Calculated properties

Formula, System, Theory, Remark, Result
a free-standing (011) film of 8 cation layers cut from monoclinic (P21/c) Hf0.5Zr0.5O2, "Hf and Zr in alternate planes, with 3 HF taken up on each face per 38 Å² cell", r2SCAN+rVV10, not checked against measurements; sensitive to the arrangement of H, cation layer 1–2 spacing change vs. bulk (layer 1 on the higher-E_vac side) 4.4 %; cation layer 2–3 spacing change vs. bulk (layer 1 on the higher-E_vac side) -1.5 %; cation layer 3–4 spacing change vs. bulk (layer 1 on the higher-E_vac side) 2.9 %; cation layer 4–5 spacing change vs. bulk (layer 1 on the higher-E_vac side) -0.8 %; cation layer 5–6 spacing change vs. bulk (layer 1 on the higher-E_vac side) 2.9 %; cation layer 6–7 spacing change vs. bulk (layer 1 on the higher-E_vac side) -1.7 %
"6-cation-layer CeO₂(100) slab (fluorite, Fm-3m) in vacuum", 1 O replaced by 2 F apiece on each surface per 29 Å² cell, r2SCAN+rVV10, not checked against measurements, "surface relaxation of the metal-layer spacing d_1,2 compared with the bulk crystal (first layer outermost, mean of both surfaces) 0.1 %; surface relaxation of the metal-layer spacing d_2,3 compared with the bulk crystal (first layer outermost, mean of both surfaces) 0.2 %; surface relaxation of the metal-layer spacing d_3,4 compared with the bulk crystal (first layer outermost, mean of both surfaces) 0.0 %"